compound  symmetry  method  remark  alloy formation enthalpy from the Pm-3m parent compounds MgY3O and MgIn3O [meV/atom]
Mg2YIn5O2  I4/mmm, No. 139  HSE06  doubtful: the cell and its end members may not have kept one structure  -162.1